Simulation summary

PET-OMAD-S (machine-learned potential) run on NbS₂, V_Nb⁰ in a sheet, 36-atom simulation cell, S-rich chemical potentials finished: energy of formation = 1.5 eV
PBEsol run on half-Heusler ScPdSb, V_Sc⁰, 24-atom supercell, referenced to the pure elements (remark: doubtful) finished: energy of formation = 3.7 eV
PBEsol run on SrMg₂Bi₂ (P3̄m1), Mgᵢ⁰, 30-atom supercell, referenced to the pure elements (remark: doubtful) finished: energy of formation = 1.1 eV
LAK run on GeSi₁₁ (Cm), V_Si⁰ (site 11 of 11), 36-atom simulation cell, Ge-rich chemical potentials (remark: doubtful: it includes the strain energy of another functional's geometry) finished: energy of formation = 4.1 eV
r2SCAN run on TiNbB₄ (P6/mmm), V_Ti⁰, 24-atom supercell, referenced to the pure elements finished: energy of formation = 3.9 eV
r2SCAN+D3(BJ) run on D019 Ti3Ga (P63/mmc), neutral Ti vacancy, 24-atom cell, Ti-rich finished: energy of formation = 2.2 eV
SevenNet-0 (machine-learned potential) run on ordered Hf₀.₅Ti₀.₅CoSb (R3m), V_Co⁰ (next to 1 Hf, 4 Sb and 3 Ti), 24-atom supercell, referenced to the pure elements finished: energy of formation = 1.1 eV
SevenNet-0 (machine-learned potential) run on BaPbS₂O₈ (Pmc2₁), Pb_S⁰ (site 1 of 2), 24-atom supercell, referenced to the pure elements (remark: doubtful: the cell, or its vacuum, may be too small for this result) finished: energy of formation = 7.6 eV